With optB86b-vdW, we obtain for Ag3NiAl4 [#123] a density of states N(E) averaged over approximately EF ± 0.2 eV of 0.328 states/eV per atom.
With HSE06 hybrid DFT, we obtain for GaInNAs [#31] (-1% biaxial strain parallel to (001)) a density of states N(E) averaged over approximately EF ± 0.2 eV of 0.011 states/eV per atom, an E(ε) − E(0) of 1.599 meV per atom and an average in-plane stress (σxx + σyy)/2 (tensile > 0) of -1.386 GPa.
With DFT (PBEsol), we obtain for Ta4W [#166] (uniaxial strain ∥ [11-20]: -1.5%) a density of states N(E) averaged over approximately EF ± 0.2 eV of 1.058 states/eV per atom, an E(ε) − E(0) of 2.286 meV per atom and a longitudinal stress in uniaxial tension (+) or compression (−) of -2.987 GPa.
Calculations on Hf2N [#141] with WC yield a density of states N(E) averaged over approximately EF ± 0.2 eV of 0.416 states/eV per atom.
Calculations on HfTi4Mn [#12] with DFT-LDA yield a density of states N(E) averaged over approximately EF ± 0.2 eV of 0.886 states/eV per atom.
Calculations on NbPt2Ni [#119] with N12 yield a density of states N(E) averaged over approximately EF ± 0.2 eV of 0.517 states/eV per atom and an average Fermi velocity of 4.130 10⁵ m/s.
Calculations on SrLaZn2Sb2 [P-3m1] with DFT (PBEsol) yield a density of states N(E) averaged over approximately EF ± 0.2 eV of 0.533 states/eV per atom, an arithmetic mean of the Voigt and Reuss shear moduli of 35.88 GPa, a VRH Young's modulus of 87.69 GPa, an elastic modulus C11 of 116.2 GPa, an elastic modulus C12 of 28.34 GPa and an elastic modulus C13 of 32.80 GPa.
Calculations on MnIr2Al [#225] (at the lattice parameters of MnCo2Al) with HISS yield a density of states N(E) averaged over approximately EF ± 0.2 eV of 0.239 states/eV per atom, a spin polarization near EF of 35.38 % and a largest on-site spin moment of 4.220 Bohr magnetons.
With OFR2, we obtain for MgYZn2Al [#119] (at the lattice parameters of MgYZn2In) a density of states N(E) averaged over approximately EF ± 0.2 eV of 0.462 states/eV per atom.
With WC, we obtain for Ti4AlSn [C2/m] a density of states N(E) averaged over approximately EF ± 0.2 eV of 0.784 states/eV per atom.
With DFT (PBEsol), we obtain for NiP2 [Pnnm] (on the lattice of NiAs2) a density of states N(E) averaged over approximately EF ± 0.2 eV of 0.411 states/eV per atom.
Calculations on RuAl4 [#187] with WC yield a density of states N(E) averaged over approximately EF ± 0.2 eV of 0.458 states/eV per atom.
Calculations on rock-salt ScSe [Fm-3m] (-1% biaxial strain in the (001) plane) with r2SCAN meta-GGA yield a density of states N(E) averaged over approximately EF ± 0.2 eV of 0.587 states/eV per atom, an average Fermi velocity of 6.746 10⁵ m/s, an E(ε) − E(0) of 3.069 meV per atom and an average in-plane stress (σxx + σyy)/2 (tensile > 0) of -2.500 GPa.
With r2SCAN meta-GGA, we obtain for PtPdAgAl [P4mm] a density of states N(E) averaged over approximately EF ± 0.2 eV of 0.250 states/eV per atom, an average Fermi velocity of 10.04 10⁵ m/s, an isotropically averaged Drude plasma energy of 6.979 eV, an intraband plasma energy for polarisation parallel to the basal plane of 6.552 eV, an unscreened plasma frequency along c of 7.763 eV and a direction-averaged resistivity scaling figure of merit (ρ0λ) of 11.37 10⁻¹⁶ Ω m².
With rev-vdW-DF2, we obtain for W3Se4Te2 [#164] (at the lattice parameters of Zr3Se4Te2) a density of states N(E) averaged over approximately EF ± 0.2 eV of 0.592 states/eV per atom.
Calculations on AuMg4 [#139] with MS-B86bl yield a density of states N(E) averaged over approximately EF ± 0.2 eV of 0.351 states/eV per atom.
With revTPSS, we obtain for TiHf3Mo2C3 [P3m1] (on the lattice of TiNb3Mo2C3) a density of states N(E) averaged over approximately EF ± 0.2 eV of 0.948 states/eV per atom.
Calculations on CaLaIn4 [#44] with BEEF-vdW yield a density of states N(E) averaged over approximately EF ± 0.2 eV of 0.588 states/eV per atom.
Calculations on RhNiCuAl3 [#99] with WC+SOC yield a density of states N(E) averaged over approximately EF ± 0.2 eV of 0.304 states/eV per atom.
With r2SCAN meta-GGA, we obtain for Ti4NiAg [#65] a density of states N(E) averaged over approximately EF ± 0.2 eV of 0.661 states/eV per atom.
With OFR2, we obtain for W5MoSi2 [#115] (at the lattice parameters of V5MoSi2) a density of states N(E) averaged over approximately EF ± 0.2 eV of 0.377 states/eV per atom.
With DFT (PBEsol), we obtain for Sc4Mo2AsTe [Cmmm] a density of states N(E) averaged over approximately EF ± 0.2 eV of 1.126 states/eV per atom.
With DFT (PBEsol), we obtain for Sc3GaO [#221] a density of states N(E) averaged over approximately EF ± 0.2 eV of 0.579 states/eV per atom, an arithmetic mean of the Voigt and Reuss shear moduli of 74.72 GPa, a VRH Young's modulus of 184.1 GPa, an elastic modulus C11 of 225.3 GPa, an elastic modulus C12 of 59.14 GPa and an elastic modulus C44 of 69.61 GPa.
With HSE06 hybrid DFT, we obtain for Mo3Nb3Pt2 [#155] (remark: doubtful: the average over energy may be far from the value at the Fermi level itself, and can even change the other way) a density of states N(E) averaged over approximately EF ± 0.2 eV of 0.776 states/eV per atom.
Calculations on ScRuGa [Imma] with r2SCAN-L yield a density of states N(E) averaged over approximately EF ± 0.2 eV of 0.707 states/eV per atom.
Calculations on YAl2S3 [#164] with DFT-LDA yield a density of states N(E) averaged over approximately EF ± 0.2 eV of 0.373 states/eV per atom.
Calculations on WRu4Al3 [I4/mmm] (-2.25% uniaxial strain along [100]) with DFT (PBEsol) yield a density of states N(E) averaged over approximately EF ± 0.2 eV of 0.328 states/eV per atom and a longitudinal stress in uniaxial tension (+) or compression (−) of -7.800 GPa.
Calculations on RuRh2Pt [#119] with DFT (PBEsol) yield a density of states N(E) averaged over approximately EF ± 0.2 eV of 1.180 states/eV per atom and an average Fermi velocity of 4.482 10⁵ m/s.
With HSE06 hybrid DFT, we obtain for InRhTe2 [#166] a density of states N(E) averaged over approximately EF ± 0.2 eV of 0.450 states/eV per atom and an average Fermi velocity of 5.717 10⁵ m/s.
With DFT-LDA, we obtain for MgLaGe2 [#123] (at the lattice parameters of MgLaSn2) a density of states N(E) averaged over approximately EF ± 0.2 eV of 0.600 states/eV per atom and an average Fermi velocity of 6.275 10⁵ m/s.
With r2SCAN meta-GGA, we obtain for Nb2WCN2 [Amm2] (+3% shear strain between [010] and [001]) a density of states N(E) averaged over approximately EF ± 0.2 eV of 0.149 states/eV per atom, an E(ε) − E(0) of 6.085 meV per atom and a shearing stress of 6.090 GPa.
Calculations on MoCo2 [Cmcm] (at 10 GPa) with r2SCAN meta-GGA yield a density of states N(E) averaged over approximately EF ± 0.2 eV of 0.978 states/eV per atom.